the gas-phase dissociation Si(OEt)3 → Si(OEt)2 + OEt
functional: ωB97M-V//ωB97X-D3(BJ)
remark: not checked against measurements; a structure keeps a stray imaginary mode
bond dissociation energy at 0 K: 2.59 eV

the gas-phase dissociation NbS2 → NbS + S
functional: ωB97M-V//ωB97X-D3(BJ)
remark: not checked against measurements
bond dissociation energy at 0 K: 4.88 eV